Calculated properties

amorphous oxide of Ga and Zn in the atomic ratio 5:1, O atom (neighbours Ga at 1.84 Å (which has 4 O), Ga at 1.91 Å (5 O), Ga at 2.03 Å (5 O)), defect-free, quenched sample 4, 1 eV broadening, energy scale calibrated to ZnO's measured peak by LAK with a full core hole on r²SCAN geometries (remark: such values missed their lab check; a learned potential made the glass) → O K-edge XANES onset energy at σ = 0.25 Mb 532.50 eV, O K-edge XAS centroid (528–548 eV) 538.75 eV, location of the 1st of 2 maxima in the O K-edge absorption cross-section 534.8 eV, O K-edge photoabsorption peak location (no. 2 of 2) 541.4 eV
reaction Cu(hfac)(cod)(g) + Al(CH3)3(g) + 10 H2(g) → CuAl(s) + cod(g) + CH3CCH(g) + C2H4(g) + 3 CH4(g) + 2 H2O(g) + 6 HF(g), cod: 1,5-cyclooctadiene, hfac: hexafluoroacetylacetonate by RPBE//rev-vdW-DF2 (remark: this method missed its lab check, putting depositions too far uphill) → reaction energy without zero-point or thermal corrections -6.73 eV, Gibbs free energy of reaction at 200 °C and 1 bar partial pressure of each gas -7.64 eV, Gibbs free energy of reaction at 300 °C and 1 bar partial pressure of each gas -8.10 eV, Gibbs free energy of reaction at 400 °C and 1 bar partial pressure of each gas -8.53 eV
polar orthorhombic ZrO₂ (space group Pca2_1) with 6.25% of the cations replaced by Ca and 12.5% by Nb, stress-free, one quasi-random Zr26Nb4Ca2O64 cell by DFT (PBEsol) (remark: not checked against measurements) → lattice constant a 5.254 Å, unit-cell dimension along the b axis 5.042 Å, lattice constant c 5.084 Å
the gas-phase addition Nb((CH3)3CN)(N(CH3)2)3 + SiH2Cl2 → Nb(SiH2ClNC(CH3)3)(N(CH3)2)3Cl by transition-state theory with Eckart tunneling on ωB97M-V//ωB97X-D3(BJ) (remark: not checked against measurements; a far lower saddle may exist; overstated, as the saddle lies below the reactants; may be far slower at low pressure) → log10 of the per-collision reaction probability at 100 °C in the high-pressure limit -6.3, log10 of the per-collision reaction probability at 200 °C in the high-pressure limit -6.4, log10 of the per-collision reaction probability at 300 °C in the high-pressure limit -6.4, log10 of the per-collision reaction probability at 400 °C in the high-pressure limit -6.4